First-principles data

[optB88-vdW//rev-vdW-DF2] tetragonal Zr3Si [P4_2/n, #86]: enthalpy of formation = -0.54 eV/atom [measured: formation enthalpy = -52 kcal/mol (single crystal, 298.15 K)]
[HSE06 on r2SCAN geometries] a-InGaZnO4, O atom (bonded to 1 In and 3 Zn; 3.52 Å from the defect) at an O vacancy holding one H (charge -1; as H on metal; the missing O was bonded to 1 In, 1 Ga and 1 Zn; nearest metals In at 1.6 Å, Ga at 1.7 Å, Zn at 2.5 Å, Zn at 2.7 Å and Ga at 3.7 Å) (remark: such values missed their lab check; a learned potential made the glass; metals trap two of the electrons, and in HSE06 such forms are almost never as stable as charge +1): ¹⁷O QCC (C_Q) = 1.54 MHz
[r2SCAN+rVV10] amorphous HfO2 surface bearing 6.7 OH groups per nm², bis(ethylcyclopentadienyl)ruthenium adsorbed on a full inhibitor layer of butylphosphonic acid (bound by BuPO3H2 + OH* → PC4H10O3* + H2O; 3.3 per nm²), less one molecule per cell,, A = 1.19 nm² per cell (remark: one patch of a glass that a learned potential made): shortest distance from the molecule's Ru to an inhibitor's H = 2.57 Å, Ru height of the precursor above the pristine layer's top heavy atom = -1.7 Å, net molecular charge in the adsorbed state (Bader partitioning) = 0.06 e
[transition-state theory on r2SCAN+rVV10] amorphous SiO2 with 1.4 free OH per nm², ligand transfer O* + PCl3 → O-PCl2* + Cl*, which hands Cl to a top Si atom (originally bonded to 4 O), surface area of 1.45 nm² per cell (remark: not checked against measurements; one patch of a glass that a learned potential made; the site is in a strained three-membered ring; the surface is metastable, as it has a lower form): log10 r (r in s⁻¹ per free site) from the gas phase at 1 Torr, 150 °C = -11.4, log10 r (r in s⁻¹ per free site) from the gas phase at 1 Torr, 250 °C = -9.1, log10 r (r in s⁻¹ per free site) from the gas phase at 1 Torr, 350 °C = -7.5, log10(k/s⁻¹) from the adsorbed state at 150 °C = -5.3, log10(k/s⁻¹) from the adsorbed state at 250 °C = -2.0, log10(k/s⁻¹) from the adsorbed state at 350 °C = 0.1
[r2SCAN ΔSCF on r2SCAN+rVV10 geometries] Ir(111) with a quarter monolayer of O adsorbed at fcc hollows in a (2×2) pattern, O atom (bonded to O, and to 2 Ir of the surface) of intact adsorbed O3, coverage 0.98 × 10¹⁴ cm⁻² (remark: at best metastable, as a reacted form is lower): oxygen 1s electron binding energy below the Fermi level after calibration against a single experimental peak = 531.63 eV
[optB88-vdW//rev-vdW-DF2] conversion of adsorbed CH2CHCHCH and adsorbed oxygen into adsorbed CH2CHCCH and adsorbed OH on Ru(10-15) (remark: not checked against measurements): ΔE_rxn (species adsorbed separately) = -0.11 eV
[r2SCAN on r2SCAN+rVV10 geometries] pristine aluminum (111) substrate, C atom (bonded to 2 H, O and C) of intact adsorbed EtOH, coverage 0.91 × 10¹⁴ cm⁻² (remark: the hole is probably overscreened in this small cell): Bader atomic charge q(C) in the core-hole final state, hole charge counted = -0.67 e, extra electrons in the adsorbate's Bader volumes with the core hole relative to the ground state (overestimate of charge transfer) = 0.52
[r2SCAN-D4//ωB97X-D3(BJ)] reaction TaO(NH2)(g) → TaO(g) + NH2(g) (remark: not checked against measurements): BDE(0 K) = 4.11 eV
[hybrid DFT (HSE06)] corundum (Al2O3), carbon–vacancy defect pair (C_Al–Va_Al), charge +2, spin 2, about C1 symmetry, nucleus: O with 3 Al at 1.89 to 1.98 Å, with the most spin, mean of 2 alike (remark: the ground state is unsure): ¹⁷O principal hyperfine coupling constant (smallest in magnitude) = 16.6 MHz, ¹⁷O principal hyperfine coupling constant (middle by magnitude) = 17.4 MHz, ¹⁷O A-tensor eigenvalue of largest magnitude = -73.8 MHz, core contribution to the ¹⁷O Fermi contact term = 25.7 MHz
[r2SCAN+rVV10] amorphous carbon-doped silicon oxide (SiCOH) with a methyl/Si molar ratio of unity (represented by Si22C22O33H66), reaction Si-CH3 + NH3 → Si-NH2 + CH4 of one molecule with one Si-CH3 bond, representative scissile bond of 1.84 Å, attacked Si center bearing 3 O and 1 C, departing C bearing 3 H and 1 Si, angled 109°, 111° and 113° from that bond (remark: this method missed its lab check on reaction energies; the glass is a bond-switching model): ΔE_r (free gas + empty glass → reacted glass + free gaseous byproduct, < 0 if favorable) = -0.70 eV
[rev-vdW-DF2] Mo(321) with adsorbed BN: net Bader charge of the adsorbate = -1.33 e, adsorption-induced work function change at a coverage of one adsorbate per 1.11 nm² = 0.12 eV, highest-frequency harmonic mode of the adsorbate = 1157 1/cm
[scalar-relativistic CCSD(T)] an isolated pair of neutral Na and Tl atoms, lowest electronic state found, relative to the separate atoms (remark: not checked against measurements): pair potential V(r) at r = 0.5 Å = 1361.7 eV
[r2SCAN-D4/SMD//B3LYP-D4] aqueous cleavage of the Sn-O bond of Sn(OH)3-OIn(OH)2(H2O) (a cluster model of an oxide of In, Ga, Zn or Sn, such as IGZO or ITO) by water, extra explicit H2O: 3, medium: pure water, reaction: hydrolysis (remark: this method missed its lab check; includes the metal's uptake of water; the metal may hold too few waters; forms with a further bridge, which can be much lower, were left out): Gibbs free energy of the reactant complex relative to the separated reactants at 25 °C = -107.4 kJ mol⁻¹, relative Gibbs free energy of the Sn–O cleavage TS at 25 °C (separated reactants = 0) = -58.2 kJ mol⁻¹, Gibbs free energy change from the separated reactants to the product complex at 25 °C = -62.2 kJ mol⁻¹
[DFT (r2SCAN)] non-crystalline In–Ga–Zn oxide with [In]:[Ga]:[Zn] = 1:1:4, In atom (with a share of the trapped electrons; neighbours O at 2.07, 2.15 and 2.42 Å; nearest metal Zn at 2.80 Å; 2.72 Å from the defect) at interstitial H (charge -1; as a hydroxyl; nearest metals Zn at 2.5 Å, Zn at 2.6 Å, In at 2.7 Å, In at 2.8 Å and Zn at 2.9 Å) (remark: such values missed their lab check, which had only other elements; a learned potential made the glass; it may ionize in a larger cell; metals trap two of the electrons, and in HSE06 such forms are almost never as stable as charge +1): quadrupole coupling constant C_Q of ¹¹⁵In = -430 MHz, η (EFG) = 0.57
[rev-vdW-DF2] N substituting for one Ru atom in the top layer of the Al/Ru-terminated RuAl(110) surface, off-site relaxation of N: Δz of N from the topmost clean-surface atoms (positive outward) = 0.17 Å, deviation of the nitrogen atom from the regular lattice position = 2.22 Å, nearest-neighbor N–Al distance = 1.81 Å, nearest-neighbor N–Ru distance = 2.01 Å, partial charge on N from Bader analysis = -1.67 e, maximum atomic displacement d_max in the host = 0.35 Å
[scalar-relativistic r2SCAN] isolated neutral F–Ti diatomic system, lowest state found, V(r)/(Z_1Z_2e²/4πε_0r) (remark: not checked against measurements; r2SCAN's free Ti atom has a configuration that isn't the lowest in CCSD(T)): screening function φ(1.3 Å) = 0.000419, screening function φ(1.4 Å) = -0.00121, screening function φ(1.5 Å) = -0.00233
[DFT (r2SCAN)] tetragonal (P42/nmc) Hf0.5Zr0.5O2 with La on 6.25% of the cation sites and compensating vacancies on 1.56% of the O sites, clamped to the polar phase's (111) plane at 0% biaxial strain, in its own lowest orientation, one quasi-random Hf15Zr15La2O63 cell (remark: the same calculation in r2SCAN+rVV10 missed its lab check; the tetragonal cell is distorted, and is tetragonal only on average): ⟨ε^S⟩, static relative permittivity = 44.2, strain-clamped static relative permittivity normal to the film, c axis at about 55° to the normal = 41.1, minimum principal static dielectric constant (clamped, constant strain) = 22.0, intermediate principal component of the static permittivity tensor (clamped) = 52.8, highest principal component of the static clamped-strain permittivity = 57.7
[PBE0-D3(BJ)/SMD//B3LYP-D4 with no outer waters] binding of the C6H4N3⁻ anion to [Ru(H2O)6]²⁺ yielding [Ru(C6H4N3)(H2O)5]⁺ + H2O in water, ligand, in any protonation state: benzotriazole (remark: the same calculation in ωB97M-V/SMD missed its lab check; the method's mean absolute error on like measurements is 8.8 log units): log10 of the complex formation constant at 25 °C = 19.2
[ωB97M(2)//PBE0-D3(BJ)] gas-phase reaction MoF3(OH)2 → MoF2(OH)2 + F: bond dissociation enthalpy (BDE) at 298 K = 433.7 kJ mol⁻¹
[ωB97M-V//r2SCAN+rVV10] ClF3 adsorbed on Si(111), with one H on each top Si atom, coverage 0.87 per nm², reacted: split into FCl (unbound) and 2 × F (on Si), 2 Cl-F bonds opened (remark: not checked against measurements; other products may be lower): reactive adsorption energy from the gas (negative if exothermic) = -6.54 eV
[hybrid DFT (HSE06)] β-Ga2O3 [C2/m, #12], substitutional iron impurity at the gallium site, charge 0, spin 5/2, on the Ga site with 6 O at a mean 2.00 Å, about Cs symmetry, nucleus: O with 2 Ga at 1.83 Å and 1 Fe at 1.96 Å, 1.96 Å from the atom with the most spin: N_p↑ − N_p↓ in the atom's PAW sphere = 0.082 electrons
[rev-vdW-DF2] SiH3CH3 bound to the Si-terminated (210) face of TiSi (unit cell with b < c < a): ΔZPE of adsorption = 0.02 eV, net Bader charge of the adsorbate = -0.47 e, adsorption-induced work function change at a coverage of one adsorbate per 0.97 nm² = -0.06 eV, highest-frequency harmonic mode of the adsorbate = 3014 1/cm
[PBE0-D3(BJ)//ωB97X-D3(BJ)] the gas-phase dissociation Ru(C4H6)(CO)2 → Ru(C4H6)(CO) + CO, ligand: butadiene (remark: not checked against measurements): BDE(0 K) = 1.99 eV
[hybrid DFT (HSE06)] Ti_Zr in the TiN(001)–m-ZrO2(010)–TiN(001) capacitor stack with 5.5 surplus O per nm², N = 9.2×10¹³ cm⁻², m-ZrO2 site coordinated to 7 O, 3.1 Å from the electrode's outermost plane at interface 1 (remark: one site in one model; a hybrid's energy for a metal is a doubtful reference; not checked against measurements): formation energy at the electrode's Fermi level (against hcp Ti and hcp Zr) = 1.27 eV
[RPBE ΔSCF on r2SCAN+rVV10 geometries] pristine tungsten (110) substrate, N atom (bonded to 2 C and Hf, and to W of the surface; one of 3 alike) of intact adsorbed Hf(NMe2)4, coverage 0.88 × 10¹⁴ cm⁻² (remark: not checked against measurements; at best metastable, as a reacted form is lower): N 1s XPS chemical shift vs. N bonded to 2 C and Hf in tetrakis(dimethylamido)hafnium vapor with the work function of the adsorbate-free surface added = 0.52 eV
[ωB97M-V//ωB97X-D3(BJ)] SeH⁺ → H⁺ + Se (gas phase) (remark: not checked against measurements): reaction energy for dissociation at 0 K = 6.87 eV
[DFT-PBEsol] Ba2Bi3 [Immm], r2SCAN structure, axes a < b < c (remark: without dispersion, so weakly bound layers or chains may lie too far apart): average Fermi velocity = 7.15 ×10⁵ m/s
[DD-r2SCAN] monoclinic ZrO2, substitutional ruthenium impurity at the zirconium site, spin state with total moment 0 μB for defect charge -2 and 1 μB for defect charge -3 (remark: a lower electronic state was found; one charge is never the lowest (negative U); one vibration describes it poorly; such values missed their lab check): Huang–Rhys factor S for relaxation in charge state -2 from the geometry of charge state -3 = 84, accepting-mode phonon energy ħΩ for charge state -2, along the -2/-3 configuration coordinate = 27 meV, accepting-mode phonon energy ħΩ for charge state -3, along the -2/-3 configuration coordinate = 24 meV
[ωB97M(2)//PBE0-D3(BJ)] gas-phase reaction HfCl3(NEtMe) → HfCl2(NEtMe) + Cl (remark: not checked against measurements): bond dissociation enthalpy (BDE) at 298 K = 513.6 kJ mol⁻¹
[DFT (r2SCAN)] amorphous In-Ga-Zn oxide (In:Ga:Zn = 1:3:6), O atom (bonded to 1 Ga and 3 Zn at 1.92 to 2.09 Å), defect-free, quenched sample 2 (remark: such values missed their lab check; a learned potential made the glass): ¹⁷O QCC (C_Q) = -1.72 MHz, η (EFG) = 0.24
[r2SCAN+rVV10] clean (100)-oriented TiN surface, C atom (bonded to 3 H and C; one of 4 alike) of intact adsorbed SiH3(NiPr2), coverage 0.86 × 10¹⁴ cm⁻²: bond distance R(C–H) = 1.09 Å, carbon–carbon bond length = 1.53 Å, vertical distance above the highest heavy atom of the adsorbate-free surface = 4.4 Å
[DFT-PBEsol] Σ51 (117)[1-10] symmetric tilt grain boundary in fluorite CoSi2 (remark: not checked against measurements; may include another fault beside the boundary; a lower structure may exist; may depend on the cell's size): GB energy = 1.003 J/m2